monoclinic UCa2Rb3S6 (C2/m) | r2SCAN+rVV10 | energy offset ΔE to the next same-spin valence band 0.64 eV | energy offset to the valence-band maximum of the other spin channel 0.69 eV
triclinic CoLi2Rb2O4 (P-1) | r2SCAN+U | energy offset ΔE to the next same-spin valence band 0.07 eV
triclinic MgMo2O10P2 (P1) | r2SCAN+U | energy offset ΔE to the next same-spin valence band 0.09 eV
triclinic NpCu2Na2Te4 (P-1) | r2SCAN+rVV10 | energy offset ΔE to the next same-spin valence band 0.13 eV
monoclinic UInNa2Br8 (P2/m) | r2SCAN+U | energy offset ΔE to the next same-spin valence band 0.00 eV | energy offset to the valence-band maximum of the other spin channel 2.02 eV
Sr2OsO5(OH) (P1) | r²SCAN | energy offset ΔE to the next same-spin valence band 1.49 eV
monoclinic Cr2FeNaO8 (C2/m) | r2SCAN+U | energy offset ΔE to the next same-spin valence band 0.03 eV
cubic ZrCoSr2O6 (Fm-3m) | r2SCAN+U | energy offset ΔE to the next same-spin valence band 0.00 eV
Sc2CrHfS6 (R3) | r²SCAN | energy offset ΔE to the next same-spin valence band 1.10 eV
K2TcI2Cl4 (C2/m) | r2SCAN+rVV10 | energy offset ΔE to the next same-spin valence band 0.00 eV
monoclinic (NH4)2VOF4·H2O (P21/c) | r2SCAN+U+rVV10 | energy offset ΔE to the next same-spin valence band 0.00 eV | energy offset to the valence-band maximum of the other spin channel 2.64 eV
trigonal MoBaNaF6 (P312) | r2SCAN+U | energy offset ΔE to the next same-spin valence band 0.00 eV
orthorhombic Re2VO9 (Cmc21) | r2SCAN+U+rVV10 | energy offset ΔE to the next same-spin valence band 0.00 eV
tetragonal W4ZrO12 (I4/mmm) | r2SCAN+U | energy offset ΔE to the next same-spin valence band 0.00 eV
C8H14Cu2N6O5 (C2/c) | r2SCAN+rVV10 | energy offset ΔE to the next same-spin valence band 0.00 eV
beta-CrTl4I6 | r2SCAN+U+rVV10 | energy offset ΔE to the next same-spin valence band 0.00 eV
low-temperature tetragonal NiPr2O4 | r2SCAN+U | energy offset ΔE to the next same-spin valence band 0.00 eV
Ra2BiFeO6 (Fm-3m) | r2SCAN+U | energy offset ΔE to the next same-spin valence band 0.38 eV
Tl2AgF8 (C2/m) | r²SCAN | energy offset ΔE to the next same-spin valence band 0.11 eV
tetragonal Cu2BiGdO2S2 (P4mm) | r²SCAN | energy offset ΔE to the next same-spin valence band 0.00 eV
CsTcH2Br8 (P-1) | r2SCAN+rVV10 | energy offset ΔE to the next same-spin valence band 0.06 eV
tetragonal IrMn2S4 (P4122) | r²SCAN | energy offset ΔE to the next same-spin valence band 0.00 eV
CuHg2TeO6 (C2/m) | r²SCAN | energy offset ΔE to the next same-spin valence band 0.17 eV
monoclinic GaBa12Si3S20 (Pm) | r2SCAN+rVV10 | energy offset ΔE to the next same-spin valence band 0.00 eV